Computed values

Crystal, Space group, Functional, Optical absorption edge at 1 μm⁻¹ (direct transitions only) [eV], Calculated absorption onset energy minus bandgap [eV], Optical absorption edge at 10 μm⁻¹ (direct transitions only) [eV], Direct contribution to the absorption coefficient at 589 nm [per μm], "Ideal solar cell efficiency η (thickness L = 0.5 μm, direct absorption) [%]"
YBiBr6, C2, r²SCAN+rVV10 shifted to the HSE06 gap, 4.43, 0.04, 4.52, 0.00, 0.0